sulvanite-type copper tantalum selenide; PBE; theoretical direct band gap 2.049 eV